At the r2SCAN level, Pd2P4SO11 in P2, No. 3 shows a density of 3.449 g/cm³, a mean distance to the nearest neighbour of 1.604 Å, a lattice constant a of 4.482 Å, a lattice constant b of 4.639 Å, a lattice constant c of 12.62 Å and a β of the conventional cell of 91.38 °.